Simulation summary

orthorhombic GdPaPt<sub>2</sub> [Amm2] was studied in r2SCAN, where its V/N equals 22.4 Å^3/atom.